Simulation summary

[r2SCAN+D3(BJ)] SrOCl (space group C2/m) (remark: doubtful: it relaxed to a cell whose proportions differ from the given one's by over 8%): me* = 1.17 m_0
[HSE06+D3(BJ)] AuAlS2 (space group Ibam): me* = 0.32 m_0
[DFT (r2SCAN)] CsNa₂As (space group R3̄m): me* = 0.14 m_0
[r2SCAN+SOC] Al₅P₂AsSb₂ (space group R3m): me* = 0.35 m_0